Computed values

[BEEF-vdW] ScNi6Bi [P4/mmm, No. 123]: energy of formation = -0.1 eV/atom
[optB88-vdW] Ti2PtAl3 [Cmmm] (remark: doubtful: it includes the strain energy of another functional's geometry): energy of formation = -0.7 eV/atom
[DFT-LDA] Hf2NbSb [P4/mmm] (remark: doubtful: it includes the strain energy of another functional's geometry): energy of formation = -0.3 eV/atom
[DFT-LDA] ZnHgSSe [P3m1]: energy of formation = -0.5 eV/atom
[HSE06 hybrid DFT] VCrP [P-31m]: energy of formation = 0.1 eV/atom
[LAK] MoSn2O6 [P42/mnm, No. 136] (remark: doubtful: it includes the strain energy of another functional's geometry): energy of formation = -2.1 eV/atom
[MACE-MPA-0 (machine-learned potential)] Pd4Mn5 [Immm] (remark: not the ground state): energy of formation = -0.1 eV/atom
[PET-OMat-S+D3(BJ) (machine-learned potential)] diphosphorus trisulfide [Pnma, No. 62]: energy of formation = -0.1 eV/atom; vs measured: P2S3 (phase not stated): formation enthalpy -19.2 kcal/mol (relative to white phosphorus)
[RPA@r2SCAN] PbFBr [Cmcm, No. 63], started as Cmcm: energy of formation = -1.7 eV/atom
[HSE06 hybrid DFT] LuZrBi [P4/nmm, No. 129]: energy of formation = -0.6 eV/atom
[HSE06 hybrid DFT] ScSbS2 [C2/c, No. 15] (remark: doubtful: it includes the strain energy of another functional's geometry): energy of formation = -1.3 eV/atom
[PET-OMat-S (machine-learned potential)] LuTi2Ir2 [I4/mmm, No. 139]: energy of formation = -0.8 eV/atom
[PET-MAD-S 1.6 (machine-learned potential)] CsRbZn2Bi2 [P4mm, No. 99]: energy of formation = -0.4 eV/atom
[r2SCAN meta-GGA] AgCuAuI2Br2 [Ama2]: energy of formation = -0.3 eV/atom
[DFT-LDA] mercuric telluride [F-43m, No. 216]: energy of formation = -0.1 eV/atom; vs measured: formation enthalpy -33.9 kJ/mol (298 K)
[HSE06 hybrid DFT] Mg2Lu2O5 [P63/mmc] (remark: doubtful: it includes the strain energy of another functional's geometry): energy of formation = -3.1 eV/atom
[RPA@r2SCAN] TaWIrPt5 [Amm2]: energy of formation = -0.5 eV/atom
[DFT (PBEsol)] Ca2Ta2O7 [C2/m]: energy of formation = -3.1 eV/atom
[r2SCAN meta-GGA] MgPbZnSe3 [P3m1, No. 156]: energy of formation = -0.8 eV/atom
[GAM] InBiNb2O8 [I-4]: energy of formation = -1.9 eV/atom
[r2SCAN+rVV10] MgAl2GeO6 [R-3] (remark: doubtful: it includes the strain energy of another functional's geometry): energy of formation = -2.9 eV/atom
[MACE-MPA-0 (machine-learned potential)] Nb3SnTe6 [P6322, No. 182]: energy of formation = -0.4 eV/atom
[PET-MAD-S 1.6 (machine-learned potential)] Nb2Sn3Se10 [C2/m, No. 12] (remark: doubtful: it includes the strain energy of another functional's geometry): energy of formation = -0.6 eV/atom
[OFR2] HfPo [F-43m]: energy of formation = 0.7 eV/atom